Calculated properties

According to PBEsol, CsGeBrI₂ (P4/mmm) (fixed CsGeClI₂ cell) has an elastic constant C44 of 11.66 GPa, a Poisson's ratio (Hill) of 0.271, a polycrystalline P-wave velocity of 3.129 km s⁻¹, a shear sound speed (polycrystalline) of 1.754 km s⁻¹ and a Debye temperature from elastic constants of 175.5 K.
According to MACE-MPA-0 (machine-learned potential), In₆ScBN₈ (P4̄2m) has an elastic constant C44 of 64.25 GPa.
According to MACE-MPA-0 (machine-learned potential), CoAuGa₃ (P3m1) has an elastic constant C44 of 41.76 GPa.
At the PET-OMat-S (machine-learned potential) level, ordered InP₀.₅Sb₀.₅ (P3m1) shows an elastic constant C44 of 16.45 GPa.
At the PBE level, Al₂NP (P3m1) shows an elastic constant C44 of 51.91 GPa, a Poisson's ratio (Hill) of 0.284, a H_V (empirical estimate) of 8.483 GPa, a polycrystalline P-wave velocity of 8.312 km s⁻¹, a shear sound speed (polycrystalline) of 4.567 km s⁻¹ and a Debye temperature from elastic constants of 611.2 K.
According to PET-MAD-S 1.6 (machine-learned potential), Li₂SbPO₆ (R3̄) has an elastic constant C44 of 155.2 GPa, a Poisson's ratio (Hill) of 0.220, a polycrystalline P-wave velocity of 8.542 km s⁻¹, a shear sound speed (polycrystalline) of 5.116 km s⁻¹ and a Debye temperature from elastic constants of 818.6 K.
At the PET-OMAD-S (machine-learned potential) level, NaLiTe (P4/nmm) shows an elastic constant C44 of 14.77 GPa, a Poisson's ratio (Hill) of 0.245, a polycrystalline P-wave velocity of 3.472 km s⁻¹, a shear sound speed (polycrystalline) of 2.017 km s⁻¹ and a Debye temperature from elastic constants of 229.6 K.
According to PET-OMAD-S+D3(BJ) (machine-learned potential), Mo₄S₄Se₃Te (P3m1) has an elastic constant C44 of 26.27 GPa.